Simulation summary

Q: What does r²SCAN+rVV10 give for a Si atom (in Cl5Si2; bonded to 2 Cl and Si, and to O of the surface) of the adsorbed product of the step O-H* + Si2Cl6 → O-Si(SiCl3)Cl2* + HCl (SiCl3 = trichlorosilyl) on hydroxylated (0001) slab of hexagonal La₂O₃ (OH coverage: 10.0 nm⁻²) (adsorption density 0.83 nm⁻²) (remark: one of several forms of this termination; the surface is metastable, as it has a lower form; the product may have lower forms)?
A: The smallest bonded Si–Cl distance is 2.09 angstrom, the largest bonded Si–Cl distance is 2.10 angstrom, the bond distance R(Si–Si) is 2.35 angstrom, the length of the Si-O bond to the substrate is 1.59 angstrom and the Δz above the uppermost heavy atom of the adsorbate-free surface is 1.4 angstrom.